Calculated properties

Calculations on InNb2C MAX phase (crystal structure from r2SCAN) with HSE06 + Boltzmann transport with a constant mean free path (remark: the same calculation in r2SCAN missed its lab check) yield an ordinary weak-field Hall coefficient at 295 K (negative if electron-like) (field along a) of -1.44 ×10⁻¹⁰ m³/C, an ordinary weak-field Hall coefficient at 295 K (negative if electron-like) (field along c) of -0.101 ×10⁻¹⁰ m³/C and an ordinary weak-field Hall coefficient at 295 K (negative if electron-like) (averaged over directions) of -0.991 ×10⁻¹⁰ m³/C.

With PBEsol + Boltzmann transport with a constant relaxation time, we obtain for Nb3Se4 in P63/m (r2SCAN structure) (remark: the same calculation in r2SCAN missed its lab check on Hall coefficients for a constant mean free path; the mean Hall coefficient's sign depends on the scattering that is assumed; so anisotropic that a polycrystal's value can lie far from the mean) an ordinary weak-field Hall coefficient at 295 K (negative if electron-like) (field along a) of -15.6 ×10⁻¹⁰ m³/C, an ordinary weak-field Hall coefficient at 295 K (negative if electron-like) (field along c) of 9.75 ×10⁻¹⁰ m³/C and an ordinary weak-field Hall coefficient at 295 K (negative if electron-like) (averaged over directions) of -7.15 ×10⁻¹⁰ m³/C.

Calculations on Mo6YSe8 in R-3, #148 (crystal structure from r2SCAN) with PBEsol + Boltzmann transport with a constant relaxation time (remark: the same calculation in r2SCAN missed its lab check on Hall coefficients for a constant mean free path; the mean Hall coefficient's sign depends on the scattering that is assumed; so anisotropic that a polycrystal's value can lie far from the mean) yield an ordinary weak-field Hall coefficient at 295 K (negative if electron-like) (field along a) of 11.9 ×10⁻¹⁰ m³/C, an ordinary weak-field Hall coefficient at 295 K (negative if electron-like) (field along c) of 12.3 ×10⁻¹⁰ m³/C and an ordinary weak-field Hall coefficient at 295 K (negative if electron-like) (averaged over directions) of 12.1 ×10⁻¹⁰ m³/C.

With LAK + Boltzmann transport with a constant relaxation time, we obtain for IrTe2 in P-3m1 (r2SCAN structure) (remark: the same calculation in r2SCAN missed its lab check on Hall coefficients for a constant mean free path; without dispersion, so weakly bound layers or chains may lie too far apart; the mean Hall coefficient's sign depends on the scattering that is assumed) an ordinary weak-field Hall coefficient at 295 K (negative if electron-like) (field along a) of -0.212 ×10⁻¹⁰ m³/C, an ordinary weak-field Hall coefficient at 295 K (negative if electron-like) (field along c) of 0.085 ×10⁻¹⁰ m³/C and an ordinary weak-field Hall coefficient at 295 K (negative if electron-like) (averaged over directions) of -0.113 ×10⁻¹⁰ m³/C.

With HSE06 + Boltzmann transport with a constant relaxation time, we obtain for B2 CuSc (crystal structure from r2SCAN) (remark: the same calculation in r2SCAN missed its lab check on Hall coefficients for a constant mean free path) an ordinary weak-field Hall coefficient at 295 K (negative if electron-like) of 0.330 ×10⁻¹⁰ m³/C.

Calculations on LaZn5 in P6/mmm (r2SCAN structure) with LAK + Boltzmann transport with a constant mean free path (remark: the same calculation in r2SCAN missed its lab check) yield an ordinary weak-field Hall coefficient at 295 K (negative if electron-like) (field along a) of 1.80 ×10⁻¹⁰ m³/C, an ordinary weak-field Hall coefficient at 295 K (negative if electron-like) (field along c) of 6.41 ×10⁻¹⁰ m³/C and an ordinary weak-field Hall coefficient at 295 K (negative if electron-like) (averaged over directions) of 3.34 ×10⁻¹⁰ m³/C.

Calculations on InPt2Ca2 in C2/c, #15 (r2SCAN-optimized geometry with lattice parameters b < c < a) with r2SCAN with spin–orbit coupling + Boltzmann transport with a constant relaxation time (remark: the same calculation in r2SCAN missed its lab check on Hall coefficients for a constant mean free path; the mean Hall coefficient's sign depends on the scattering that is assumed) yield an ordinary weak-field Hall coefficient at 295 K (negative if electron-like) (averaged over directions) of -8.70 ×10⁻¹⁰ m³/C.

With r2SCAN with spin–orbit coupling + Boltzmann transport with a constant relaxation time, we obtain for CuSe in Cmcm, #63 (r²SCAN geometry, a < b < c setting) (remark: the same calculation in r2SCAN missed its lab check on Hall coefficients for a constant mean free path; a component's sign depends on the scattering that is assumed; so anisotropic that a polycrystal's value can lie far from the mean) an ordinary weak-field Hall coefficient at 295 K (negative if electron-like) (field along a) of -0.823 ×10⁻¹⁰ m³/C, an ordinary weak-field Hall coefficient at 295 K (negative if electron-like) (field along b) of 6.65 ×10⁻¹⁰ m³/C, an ordinary weak-field Hall coefficient at 295 K (negative if electron-like) (field along c) of 7.87 ×10⁻¹⁰ m³/C and an ordinary weak-field Hall coefficient at 295 K (negative if electron-like) (averaged over directions) of 4.57 ×10⁻¹⁰ m³/C.

With r2SCAN + Boltzmann transport with a constant relaxation time, we obtain for OsLu3 in Pnma, #62 (r2SCAN-relaxed structure, c < a < b) (remark: this method missed its lab check on Hall coefficients for a constant mean free path) an ordinary weak-field Hall coefficient at 295 K (negative if electron-like) (field along a) of -3.93 ×10⁻¹⁰ m³/C, an ordinary weak-field Hall coefficient at 295 K (negative if electron-like) (field along b) of -9.98 ×10⁻¹⁰ m³/C, an ordinary weak-field Hall coefficient at 295 K (negative if electron-like) (field along c) of -5.41 ×10⁻¹⁰ m³/C and an ordinary weak-field Hall coefficient at 295 K (negative if electron-like) (averaged over directions) of -6.44 ×10⁻¹⁰ m³/C.

Calculations on AlLa in Cmcm, #63 (r2SCAN-relaxed structure, c < b < a) with HSE06 + Boltzmann transport with a constant mean free path (remark: the same calculation in r2SCAN missed its lab check; so anisotropic that a polycrystal's value can lie far from the mean) yield an ordinary weak-field Hall coefficient at 295 K (negative if electron-like) (field along a) of -12.8 ×10⁻¹⁰ m³/C, an ordinary weak-field Hall coefficient at 295 K (negative if electron-like) (field along b) of 17.1 ×10⁻¹⁰ m³/C, an ordinary weak-field Hall coefficient at 295 K (negative if electron-like) (field along c) of -21.0 ×10⁻¹⁰ m³/C and an ordinary weak-field Hall coefficient at 295 K (negative if electron-like) (averaged over directions) of -5.58 ×10⁻¹⁰ m³/C.

With PBEsol + Boltzmann transport with a constant mean free path, we obtain for TiLaGe3 in P63/mmc, #194 (crystal structure from r2SCAN) (remark: the same calculation in r2SCAN missed its lab check; a component's sign depends on the scattering that is assumed) an ordinary weak-field Hall coefficient at 295 K (negative if electron-like) (field along a) of -5.97 ×10⁻¹⁰ m³/C, an ordinary weak-field Hall coefficient at 295 K (negative if electron-like) (field along c) of -5.28 ×10⁻¹⁰ m³/C and an ordinary weak-field Hall coefficient at 295 K (negative if electron-like) (averaged over directions) of -5.74 ×10⁻¹⁰ m³/C.

With r2SCAN with spin–orbit coupling + Boltzmann transport with a constant mean free path, we obtain for Al2Ta3C in P4132, #213 (crystal structure from r2SCAN) (remark: the same calculation in r2SCAN missed its lab check) an ordinary weak-field Hall coefficient at 295 K (negative if electron-like) of -16.5 ×10⁻¹⁰ m³/C.